Ba2Au4BiSb3 (P-4m2) by r2SCAN+rVV10 => formation energy -0.65 eV atom⁻¹
LiLaO2 (P21/c) by DFT (r2SCAN) => valence-band separation E_v1 − E_v2 0.00 eV
ZnMnP2O7 (P-1) by r2SCAN+U => elastic tensor component C45 -5.0 GPa, elastic tensor component C46 -11.2 GPa, elastic tensor component C56 -1.1 GPa
BS5Ta4 (C2/m) by DFT (r2SCAN) => B_0 93 GPa
CuNbSe2 (P63mc) by DFT (r2SCAN) => formation energy -0.70 eV atom⁻¹
As2NbSi2Ta (P4mm) by DFT (r2SCAN) => formation energy -0.60 eV atom⁻¹
InS3Sb (C2/m) by r2SCAN+rVV10 => average Bader charge of In 1.37 e, average Bader charge of Sb 1.25 e, average Bader charge of S -0.87 e
Ni16Sc6Ti7 (Fm-3m) by DFT (r2SCAN) => theoretical bandgap 0.00 eV